Simulation summary

Task: estimate the DFT-PBE result for monoclinic Ta₂W₂Ti [Cm, monoclinic] (-3.6% axial strain in the [001] direction).
Answer: cell parameter a 13.50 Å, lattice parameter b 4.624 Å, lattice parameter c 2.712 Å, ρ_calc 15.37 g/cm3, mean nearest-neighbor separation 2.712 Å and shortest center-to-vertex distance in the W coordination polyhedron 2.712 Å